Computed values

Al3GaP4 (P-43m, cubic), substitutional sodium impurity at the aluminum site, ordered alloy by DD-RSH-CAM → transition level above valence band (-1/-2) 1.20 eV, transition level below conduction band (-1/-2) 1.26 eV
pair of substitutional Cl atoms on adjacent top and bottom Se sites in freestanding monolayer 2H-WSe2 by dielectric-dependent range-separated hybrid r2SCAN (remark: such values missed their lab check) → transition level above valence band (0/-1) 2.10 eV, transition level below conduction band (0/-1) 0.47 eV, transition level relative to the vacuum level (0/-1) -3.66 eV
BN (F-43m), Se on N's site by r2SCAN with HSE06 band edges + a hydrogenic model with r2SCAN's band mass (remark: the host's gap may be too narrow; this method missed its lab check) → transition level above valence band (+1/0) 5.68 eV, transition level below conduction band (+1/0) 0.11 eV
O interstitial in an amorphous In-Ga mixed oxide (In:Ga = 1:1 by moles of metal), site hosting a peroxo group at defect charge 0, one O having Ga and In neighbors at 1.94 and 2.27 Å respectively, its partner two Ga at 1.89 and 2.07 Å by DFT-HSE06 (remark: a learned potential made the glass; not checked against measurements, and a related check on crystals missed; one site in one model) → transition level above valence band (0/-2) 2.01 eV
added Ni atom in a-MgAl2O4, averaged over cells with only the lowest-energy site of each counted by PBEsol on r2SCAN geometries (remark: not checked against measurements; a learned potential made the glass) → transition level above valence band (+2/+1) 1.08 eV, transition level above valence band (+1/0) 2.08 eV
cubic scandium oxide (Ia-3, cubic), substitutional platinum impurity at the scandium site, Wyckoff position 24d, coordinated by 6 O at an average distance of 2.12 Å by DFT-HSE06 (remark: spin-orbit coupling matters here, and is left out; less sure for a partly filled d or f shell; a charge may not be stable; the host's gap may be too narrow) → transition level above valence band (+1/0) 2.72 eV, transition level below conduction band (+1/0) 3.00 eV, transition level above valence band (0/-1) 2.86 eV, transition level below conduction band (0/-1) 2.85 eV
4H-silicon carbide, substitutional oxygen impurity at the carbon site next to a carbon-site vacancy, hk configuration on C sites, total magnetic moment 0 μ_B for q = +2 and 1 μ_B for q = +1 by HISS (remark: this method missed its lab check) → transition level above valence band (+2/+1) 1.59 eV, transition level below conduction band (+2/+1) 2.09 eV
diamond cubic silicon, boron substitutional next to a sulfur substitutional, total magnetic moment 0 μB for q = +1 and 1 μB for q = 0 by DFT-r2SCAN (remark: this method missed its lab check) → transition level above valence band (+1/0) 0.52 eV, transition level below conduction band (+1/0) 0.26 eV